Calculated properties

crystal; symmetry; case; method; remark; result; experiment
unmodified molybdenum (110); -; ordered monolayer of the amine C6H7N (R-NH2 → RNH2*, R = phenyl), 4.09 molecules per nm², 2 per cell; rev-vdW-DF2; "this kind of calculation missed its lab check; such tilts were far too large"; mean tilt of the tails from the surface normal 56.5 degrees; -
monoclinic HfO2(001) film on an amorphous SiO2 substrate; -; "Hf atom (bonded to 8 O at 2.02 to 2.52 Å; 2.3 Å from the defect's centre; 1.1 Å into the monoclinic HfO2 from the interface) at an O vacancy (charge +2; 1.8 Å into the monoclinic HfO2 from the interface) in a stack"; HSE06 ΔSCF; "atoms' shifts narrowly missed their lab check; one small model of the interface; atoms move off their sites; the frozen core made Hf's shifts 21% too large in test molecules"; core-level Hf 4f binding-energy shift (relative to the same atom without the defect) 1.34 eV; -
amorphous TiO2 with 4.1 OH/nm²; -; "reaction [C5H13O2Si]* + Ru(tmm)(CO)3 → [C5H13O2Si]Ru(tmm)(CO)2* + CO (Ru(tmm)(CO)3 = tricarbonyl(trimethylenemethane)ruthenium) at a full inhibitor layer of trimethoxy(propyl)silane (bound by Si(nPr)(OMe)3 + H* → SiC5H13O2* + CH4O; 2.0 per nm²), 1.46 nm² cell, gas at 10 Pa"; transition-state theory on rev-vdW-DF2//r2SCAN+rVV10; "not checked against measurements; an unconfirmed saddle; one patch of a glass that a learned potential made; with estimated vibrations"; "Arrhenius activation energy of the reaction from the adsorbed state (250 °C) 1.67 eV; log10 of the rate constant of the reaction from the adsorbed state in s⁻¹ (250 °C) -3.4; log10 of the reverse rate constant in s⁻¹ (250 °C) 9.9; log10 of the reaction probability per collision (250 °C) -16.4"; -
monoclinic HfO2; P21/c; interstitial boron atom, charge +1, atom: Hf with 7 O at 2.04 to 2.19 Å and 1 B at 2.57 Å, 2.6 Å from the defect; r2SCAN ΔSCF; "such values missed their lab check, which had only other elements; the frozen core may make Hf's shifts 10 to 20% too large"; "core-level Hf 4f binding-energy shift (relative to the perfect crystal) 0.39 eV; initial-state part of the Hf 4f shift (relative to the perfect crystal) 0.46 eV; final-state (screening) part of the Hf 4f shift (relative to the perfect crystal) -0.07 eV"; -
amorphous In-Ga-Zn-O (In:Ga:Zn = 1:1:4); -; O atom (bonded to 1 Ga and 2 Zn at 1.85 to 1.97 Å), defect-free, quenched sample 2; DFT-r2SCAN; "such values missed their lab check; a learned potential made the glass"; "quadrupole coupling C_Q of ¹⁷O 4.51 MHz; field-gradient asymmetry η 0.60"; -
otherwise hydrogen-terminated Si(110) surface; -; band of the wag of AsH2 bonded to Si (one mode per cell) at the reacting site after the step AsH3(g) → AsH2* + H* (at two bonded surface atoms (bare Si and bare Si)), 1.3 nm² cell; r2SCAN+rVV10; the product may have lower forms; harmonic wavenumber 579 cm-1; -
baddeleyite (ZrO2); -; sulfur-for-oxygen substitution, on the O site with 3 Zr neighbours at a mean 2.09 Å, net spin 0 μB at charge +4 and 1 μB at charge +3; HISS; "it has rearranged away from the named sites; one charge is never the lowest (negative U); a lower electronic state was found; such values missed their lab check"; "relaxation energy (charge +4, from the geometry of charge +3) 3.27 eV; relaxation energy (charge +3, from the geometry of charge +4) 1.79 eV"; -
H2O2 + SiH(GeH3)(SiH3)2 → H2O + Si(OH)(GeH3)(SiH3)2 (in water); -; undissociated molecules at 1 mol/L in pure water, no explicit solvent; ωB97M-V/C-PCM//B3LYP-D4; checked against only a few measurements; Gibbs energy of reaction at 25 °C -390.7 kJ/mol; -
Cl at the Σ7 (321)[-111] symmetric tilt grain boundary in fcc Cu; -; one solute atom per 0.96 nm²; DFT-r2SCAN; this method missed its lab check; segregation energy from a substitutional site in bulk Cu (negative if bound) (most stable site) -1.03 eV; -
the gas-phase ion-pair formation e⁻ + Si(OH)(OtBu)3 → Si(OH)(OtBu)2⁺ + OtBu⁻ + e⁻; -; -; B2GP-PLYP-D3(BJ)//ωB97X-D3(BJ); not checked against measurements; thermochemical threshold energy at 0 K 9.26 eV; -
the bcc Mo(110) / W-terminated W5Si3-type W5Si3(110) junction; -; listed from the bottom up, matched at 18:4 surface cells, strained by up to 2.3%, each crystal's close-packed rows turned from the last one's by 7°; DFT-r2SCAN; an idealized interface; "net Bader charge per area of the lower Mo 1.1 e/nm²; net Bader charge per area of the upper W5Si3 -1.1 e/nm²"; -
a 2-atom Au cluster on bare β-Si3N4(0001); -; unreacted with the surface; r2SCAN+rVV10; "this method missed its lab check; the surface is metastable, as it has a lower form; the flat form isn't level"; energy of the heaped or upright form less the flat-lying form 0.82 eV; -
rhombohedral GeTe; R3m; decohesion between adjacent (11-20) planes, polar rhombohedral structure, cut between atomic planes 2.09 Å apart, with Ge and Te outermost on both sides; DFT-r2SCAN; -; "rigid separation energy (at a rigid opening of 0.15 Å) 0.031 J/m²; rigid separation energy (at a rigid opening of 0.3 Å) 0.108 J/m²; rigid separation energy (at a rigid opening of 0.45 Å) 0.209 J/m²; rigid separation energy (at a rigid opening of 0.6 Å) 0.320 J/m²; rigid separation energy (at a rigid opening of 0.8 Å) 0.467 J/m²; rigid separation energy (at a rigid opening of 1.05 Å) 0.629 J/m²"; -
gas-phase reaction Ge(NH2)4 → Ge(NH2)3 + NH2; -; -; r2SCAN-D4//PBE0-D3(BJ); not checked against measurements; bond dissociation enthalpy at 298 K 338.4 kJ/mol; -
prereaction complex for the ligand exchange Si(CH3)4(g) + AlCl3(g) → SiCl(CH3)3(g) + Al(CH3)Cl2(g); -; singlet; ωB97X-D3(BJ); -; "Si-C distance (bond that the reaction breaks) 1.91 Å; Si-C Mayer bond order (bond that the reaction breaks) 0.98; Al-Cl distance (bond that the reaction breaks) 2.10 Å; Al-Cl Mayer bond order (bond that the reaction breaks) 1.19; Si-Cl distance (bond that the reaction forms) 5.04 Å; Si-Cl Mayer bond order (bond that the reaction forms) 0.00"; -
single H2O molecule on suspended single-layer h-BN containing a one-ring, six-atom vacancy with 6 singly H-terminated edge atoms; -; at the transition state for passing through; r2SCAN+rVV10; -; "harmonic wavenumber of the guest with the sheet held still (7th highest mode) 276 cm-1; harmonic wavenumber of the guest with the sheet held still (8th highest mode) 248 cm-1"; -
MgO; Fm-3m; interstitial O, charge 0, atom: O with 1 O at 1.43 Å and 3 Mg at 1.92 Å, part of the defect; DFT-r2SCAN; -; "Bader charge of O (ground state) -0.85 e; change in the Bader charge of O (from the perfect crystal) 0.82 e"; -
gas-phase reaction SiH2(NHtBu)2 + HF → SiHF(NHtBu)2 + H2; -; -; transition-state theory on CCSD(T)//PBE0-D3(BJ); "not checked against measurements; the barrier from the reactants' complex may be much higher"; "log10 of the rate per molecule in s⁻¹ under 100 Pa of the co-reactant (200 °C) -10.5; log10 of the rate per molecule in s⁻¹ under 100 Pa of the co-reactant (300 °C) -8.2; log10 of the rate per molecule in s⁻¹ under 100 Pa of the co-reactant (400 °C) -6.6"; -
electron-induced loss of a singly charged chlorine cation from gas-phase MoHCl4 leaving neutral MoHCl3 and 2 free electrons; -; -; ωB97M-V//ωB97X-D3(BJ); not checked against measurements; thermochemical threshold energy at 0 K 15.17 eV; -
gaseous Me2SO; -; name: dimethyl sulfoxide; binary-encounter-Bethe (BEB) theory on Hartree-Fock orbitals with an ωB97M-V threshold; not checked against measurements; electron energy at the peak of the ionization cross section 80 eV; -
one Sc atom on free-standing pristine monolayer 1T-ZrS2; -; at the transition state for passing through; r2SCAN+rVV10; the spin state depends on the k-mesh; "Hirshfeld moment of Sc 0.01 μB; net spin moment 1 μB"; -
aqueous equilibrium [CdF3(H2O)2]⁻ + F⁻ ⇌ [CdF4]²⁻ + 2 H2O; -; -; ωB97M-V/C-PCM//B3LYP-D4 with no outer waters; the same calculation in ωB97M-V/SMD missed its lab check; log10 of the binding constant at 25 °C 8.0; -
amorphous oxide of In and Zn in the atomic ratio 1:3; -; O atom (bonded to 2 In and 1 Zn at 1.94 to 2.14 Å), defect-free, quenched sample 4; DFT-r2SCAN; "such values missed their lab check; a learned potential made the glass"; "quadrupole coupling C_Q of ¹⁷O 3.58 MHz; field-gradient asymmetry η 0.21"; -
surface reaction CH2CCHC_ads → CHCCHC_ads + H_ads on single-crystal Co(0001); -; -; RPBE//rev-vdW-DF2; not checked against measurements; reaction energy (each species adsorbed separately) -0.32 eV; -
Ru(0001) slab with H adatoms in threefold fcc sites at full monolayer coverage; -; "C atom (in C9H24NO3Si, which has no bond to the surface; bonded to 2 H, C and Si) of reacted (3-aminopropyl)triethoxysilane (turned into C9H24NO3Si (with H from the slab, with no bond to the surface)), coverage 0.63 per nm²"; r2SCAN ΔSCF on r2SCAN+rVV10 geometries; "not checked against measurements; other products may be lower"; initial-state part of the C 1s shift (relative to C bonded to 2 H, C and Si in gaseous APTES, after adding the adsorbate-free surface's work function) 1.87 eV; -
P42/nmc HfO2 containing 1.56% uncompensated V_O per O site; -; clamped to the polar phase's (001) plane at -2% biaxial strain, in its own lowest orientation, Hf32O63 cell; r2SCAN+rVV10; this method missed its lab check; energy relative to the polar Pca21 film 70.5 meV per formula unit; -
atomic Cl adsorbed on TiN(111), with a full layer of O in the places of the next N, and H on one O in three; -; coverage 1.08 per nm²; vdW-DF2; "an idealized termination; a bond of the surface opens"; shortest bond from adsorbate Cl to surface Ti 2.26 Å; -
fluorosilicate glass (SiOF) with 7% F (modelled as Si36F8O68); -; reaction Si-O + HCl → Si-Cl + H-O of one molecule with one Si-O bond, at one 1.62 Å bond picked for a low transition state, with the attacked Si bonded to 4 O, and the leaving O to 2 Si at an angle of 131° to the bond; rev-vdW-DF2 on r2SCAN+rVV10 geometries; "barely checked against measurements; the glass is a bond-switching model; probably about 0.2 eV too low, to judge by coupled cluster on molecules; leaves out any barrier to the bond's final parting; a higher saddle may lie on the way"; "transition-state energy (relative to the free gas and the empty glass) 0.85 eV; activation barrier (from the molecule's lowest state beside the bond) 1.14 eV"; -
ZnSe; -; boron-for-zinc substitution, with the pure elements as reservoirs; DFT-HSE06; not checked against measurements; "formation energy with Fermi level in mid gap 2.52 eV; most stable charge with Fermi level in mid gap 1 e; formation energy with Fermi level at valence band top (charge +1) 1.31 eV"; -
amorphous In-Ga-Zn oxide (In:Ga:Zn = 1:1:2); -; Ga atom (bonded to 4 O at 1.83 to 1.88 Å), defect-free, quenched sample 3; DFT-r2SCAN; "such values missed their lab check; a learned potential made the glass"; "quadrupole coupling C_Q of ⁷¹Ga 9.8 MHz; field-gradient asymmetry η 0.19"; -
a-InGaZnO4 (low density, 4.75 g/cc); -; "O atom (bonded to 1 In and 2 Ga; 3.08 Å from the defect) at an O vacancy (charge 0; the missing O was bonded to 1 In, 1 Ga and 1 Zn; nearest metals In at 1.7 Å, Ga at 1.7 Å, Zn at 2.4 Å, Ga at 3.0 Å and Zn at 3.7 Å)"; HSE06 on r2SCAN geometries; "such values missed their lab check; a learned potential made the glass"; quadrupole coupling C_Q of ¹⁷O 4.88 MHz; -
Mo4O11; P21/c; -; r2SCAN+rVV10//rev-vdW-DF2; "not checked against measurements; has imaginary modes"; formation energy -2.12 eV/atom; formation enthalpy = -2834 kJ/mol (mP60, single crystal, 298.15 K, derived from peritectic phase equilibrium)